When TiSiP2O (Cc) is calculated with SevenNet-0 (machine-learned potential), the incompressibility is 32 GPa.